compound & system & method & remark & shortest pseudocubic lattice parameter [Å] & middle pseudocubic lattice parameter [Å] & longest pseudocubic lattice constant [Å] \\
\hline
(Ga, Ta) co-doped monoclinic Hf$_{0.5}$Zr$_{0.5}$O$_{2}$ (P21/c) with 6.25% Ga and 6.25% Ta on the cation sites & fully relaxed, single Hf$_{14}$Zr$_{14}$Ga$_{2}$Ta$_{2}$O$_{64}$ SQS & r2SCAN+rVV10 & not checked against measurements & 5.092 & 5.159 & 5.287 \\
tetragonal ZrO$_{2}$ (P42/nmc) whose cation sites are 6.25% La and 3.12% Ge and whose O sites are 1.56% vacant for charge compensation & fully relaxed, single Zr$_{29}$La$_{2}$GeO$_{63}$ SQS & HSE & not checked against measurements; the tetragonal cell is distorted, and is tetragonal only on average & 5.114 & 5.125 & 5.205 \\
antipolar orthorhombic (Pbca) HfO$_{2}$ doped with 6.25 cat.% Be, charge-compensated by oxygen vacancies on 3.12% of the O sites & fully relaxed, single Hf$_{30}$Be$_{2}$O$_{62}$ SQS & LDA & not checked against measurements & 4.964 & 5.019 & 5.145 \\
tetragonal (P42/nmc) Hf0.5Zr0.5O2 with Fe on 18.8% of the cation sites and compensating vacancies on 4.69% of the O sites & stress-free, one quasi-random Hf13Zr13Fe6O61 cell & LDA & not checked against measurements; the tetragonal cell is distorted, and is tetragonal only on average & 5.010 & 5.021 & 5.077 \\
tetragonal (P42/nmc) ZrO$_{2}$ co-doped with 12.5 at.% Ga and 12.5 at.% Nb (cation basis) & fully relaxed, single Zr$_{24}$Ga$_{4}$Nb$_{4}$O$_{64}$ SQS & HSE & not checked against measurements; the tetragonal cell is distorted, and is tetragonal only on average & 5.027 & 5.038 & 5.311 \\
monoclinic HfO$_{2}$ (P21/c) missing 3.12% of its O atoms, with the resulting vacancies uncompensated & in its most stable orientation for a coherent match to the (001) plane of the polar polymorph under 0% biaxial strain, Hf$_{32}$O$_{62}$ supercell & GGA-PBEsol & not checked against measurements & 5.014 & 5.227 & 5.245 \\
tetragonal (P42/nmc) HfO$_{2}$:Be with Be at a cation-site fraction of 3.12% and compensating V_O at an O-site fraction of 1.56% & epitaxial constraint: polar phase (001), biaxial strain 0%, orientation of lowest energy for this phase, 1 SQS, Hf$_{31}$BeO$_{63}$ & LDA & not checked against measurements; the tetragonal cell is distorted, and is tetragonal only on average & 4.992 & 5.002 & 5.182 \\
tetragonal (P42/nmc) ZrO2 with Si on 12.5% of the cation sites, with the dopants clustered on neighbouring sites & stress-free, Zr28Si4O64 cell & GGA-PBEsol & not checked against measurements; the tetragonal cell is distorted, and is tetragonal only on average & 5.034 & 5.055 & 5.155 \\
antipolar orthorhombic (Pbca) Hf0.5Zr0.5O2 with Y on 6.25% of the cation sites and compensating vacancies on 1.56% of the O sites & clamped to the polar phase's (001) plane at +3% biaxial strain, in its own lowest orientation, one quasi-random Hf15Zr15Y2O63 cell & GGA-PBEsol & not checked against measurements & 4.904 & 5.201 & 5.411 \\
ZrO$_{2}$:Al,Ga (P21/c monoclinic), Al on 3.12% and Ga on 3.12% of cation sites, compensating vacancies on 1.56% of O sites & fully relaxed, single Zr$_{30}$AlGaO$_{63}$ SQS & LDA & not checked against measurements & 5.084 & 5.139 & 5.249 \\
monoclinic P21/c ZrO$_{2}$ with 6.25% cation-site Nd doping and 1.56% of O sites vacant for charge compensation & epitaxial constraint: polar phase (111), biaxial strain 0%, orientation of lowest energy for this phase, 1 SQS, Zr$_{30}$Nd$_{2}$O$_{63}$ & LDA & not checked against measurements & 4.920 & 5.038 & 5.268 \\
antipolar o-Hf$_{0.5}$Zr$_{0.5}$O$_{2}$ (Pbca) with 3.12% anion-site N doping compensated by V_O on 1.56% of O sites & fully relaxed, single Hf$_{16}$Zr$_{16}$O$_{61}$N$_{2}$ SQS & r2SCAN+rVV10 & not checked against measurements & 5.019 & 5.086 & 5.237 \\
Ge:ZrO$_{2}$ in the antipolar Pbca phase, 6.25 cation% Ge & epitaxial constraint: polar phase (111), biaxial strain -1%, orientation of lowest energy for this phase, 1 SQS, Zr$_{30}$Ge$_{2}$O$_{64}$ & r²SCAN & not checked against measurements & 5.028 & 5.067 & 5.252 \\
antipolar orthorhombic (Pbca) HfO2 with W on 12.5% of the cation sites and compensating vacancies on 6.25% of the cation sites & stress-free, one quasi-random Hf26W4O64 cell & r2SCAN+rVV10 & not checked against measurements & 4.956 & 5.042 & 5.197 \\
P42/nmc-phase Hf$_{0.25}$Zr$_{0.75}$O$_{2}$ with 3.12% O-site vacancies left uncompensated & fully relaxed, single Zr$_{24}$Hf$_{8}$O$_{62}$ SQS & r²SCAN & not checked against measurements & 5.079 & 5.079 & 5.209 \\
antipolar orthorhombic (Pbca) Hf$_{0.5}$Zr$_{0.5}$O$_{2}$ doped with 6.25 cat.% Gd, charge-compensated by oxygen vacancies on 1.56% of the O sites & epitaxial constraint: polar phase (111), biaxial strain -2%, orientation of lowest energy for this phase, 1 SQS, Hf$_{15}$Zr$_{15}$Gd$_{2}$O$_{63}$ & GGA-PBEsol & not checked against measurements & 4.992 & 5.054 & 5.212 \\
tetragonal HfO$_{2}$ (P42/nmc) whose cation sites are 6.25% Al and 6.25% Y and whose O sites are 3.12% vacant for charge compensation & fully relaxed, single Hf$_{28}$Al$_{2}$Y$_{2}$O$_{62}$ SQS & r2SCAN+rVV10 & not checked against measurements; the tetragonal cell is distorted, and is tetragonal only on average & 5.076 & 5.081 & 5.134 \\
P42/nmc-phase HfO$_{2}$ (tetragonal) & on a (001) polar-phase template at 0% epitaxial strain, each phase in its own minimum-energy orientation & r2SCAN+rVV10 & not checked against measurements & 5.019 & 5.046 & 5.231 \\
tetragonal (P42/nmc) Hf0.5Zr0.5O2 with Sc on 6.25% of the cation sites and compensating vacancies on 1.56% of the O sites & clamped to the polar phase's (111) plane at 0% biaxial strain, in its own lowest orientation, one quasi-random Hf15Zr15Sc2O63 cell & GGA-PBEsol & not checked against measurements & 5.054 & 5.056 & 5.162 \\
(Ga, Nb) co-doped monoclinic ZrO$_{2}$ (P21/c) with 3.12% Ga and 3.12% Nb on the cation sites & fully relaxed, single Zr$_{30}$GaNbO$_{64}$ SQS & LDA & not checked against measurements & 5.072 & 5.161 & 5.239 \\
(Si, Ti) co-doped monoclinic ZrO$_{2}$ (P21/c) with 6.25% Si and 6.25% Ti on the cation sites & fully relaxed, single Zr$_{28}$Si$_{2}$Ti$_{2}$O$_{64}$ SQS & GGA-PBEsol & not checked against measurements; the monoclinic phase is strongly distorted & 5.093 & 5.112 & 5.323 \\
O-deficient, N-doped monoclinic Hf$_{0.5}$Zr$_{0.5}$O$_{2}$ (P21/c), 6.25% of anion sites holding N and 3.12% of O sites empty for charge neutrality & fully relaxed, single Hf$_{16}$Zr$_{16}$O$_{58}$N$_{4}$ SQS & GGA-PBEsol & not checked against measurements & 5.134 & 5.185 & 5.300 \\
cerium-doped tetragonal HfO$_{2}$ (P42/nmc) at 6.25% cation substitution, dopants stacked in consecutive adjacent cation planes normal to the polar structure's c axis & fully relaxed Hf$_{30}$Ce$_{2}$O$_{64}$ supercell & r²SCAN & - & 5.083 & 5.084 & 5.220 \\
tetragonal (P42/nmc) Hf0.5Zr0.5O2 with Ba on 3.12% of the cation sites and compensating vacancies on 1.56% of the O sites & clamped to the polar phase's (001) plane at +3% biaxial strain, in its own lowest orientation, one quasi-random Zr16Hf15BaO63 cell & r²SCAN & not checked against measurements; the tetragonal cell is distorted, and is tetragonal only on average & 5.081 & 5.206 & 5.447 \\
(Ga, Ta) co-doped monoclinic HfO$_{2}$ (P21/c) with 12.5% Ga and 12.5% Ta on the cation sites & fully relaxed, single Hf$_{24}$Ga$_{4}$Ta$_{4}$O$_{64}$ SQS & r²SCAN & not checked against measurements & 5.071 & 5.093 & 5.303 \\
orthorhombic antipolar polymorph of Hf$_{0.5}$Zr$_{0.5}$O$_{2}$ with Pbca symmetry & epitaxial constraint: polar phase (111), biaxial strain -2%, orientation of lowest energy for this phase, 1 SQS, Hf$_{16}$Zr$_{16}$O$_{64}$ & LDA & not checked against measurements & 4.940 & 4.981 & 5.153 \\
Ba-doped orthorhombic Pbcn HfO$_{2}$ with 3.12% of cation sites doped and charge-compensating O vacancies on 1.56% of O sites & epitaxial constraint: polar phase (111), biaxial strain +3%, orientation of lowest energy for this phase, 1 SQS, Hf$_{31}$BaO$_{63}$ & r2SCAN+rVV10 & not checked against measurements & 5.042 & 5.175 & 5.519 \\
tetragonal ZrO$_{2}$ (P42/nmc) whose cation sites are 3.12% Al and 3.12% Sc and whose O sites are 1.56% vacant for charge compensation & fully relaxed, single Zr$_{30}$AlScO$_{63}$ SQS & GGA-PBEsol & not checked against measurements & 5.061 & 5.061 & 5.152 \\
monoclinic (P21/c) ZrO$_{2}$ supercell with 12.5 Y atoms per 100 cation sites and 3.12 compensating vacancies per 100 O sites, with the dopants filling consecutive cation planes stacked along [001] of the polar phase & fully relaxed Zr$_{28}$Y$_{4}$O$_{62}$ supercell & LDA & - & 5.133 & 5.194 & 5.278 \\
tetragonal (P42/nmc) ZrO$_{2}$ doped with Ge on 6.25% of the cation sites, plus uncompensated vacancies on 1.56% of the O sites & fully relaxed, single Zr$_{30}$Ge$_{2}$O$_{63}$ SQS & r2SCAN+rVV10 & not checked against measurements & 5.076 & 5.078 & 5.200 \\
Pca2₁ Hf$_{0.5}$Zr$_{0.5}$O$_{2}$ with 6.25% Al on cation sites, compensated by vacancies on 1.56% of O sites & epitaxial constraint: polar phase (111), biaxial strain 0%, orientation of lowest energy for this phase, 1 SQS, Hf$_{15}$Zr$_{15}$Al$_{2}$O$_{63}$ & GGA-PBEsol & not checked against measurements & 5.017 & 5.036 & 5.233 \\
Pca2₁ HfO$_{2}$ with 3.12% Sr on cation sites, compensated by vacancies on 1.56% of O sites & epitaxial constraint: polar phase (111), biaxial strain +2%, orientation of lowest energy for this phase, 1 SQS, Hf$_{31}$SrO$_{63}$ & GGA-PBEsol & not checked against measurements & 5.065 & 5.097 & 5.286 \\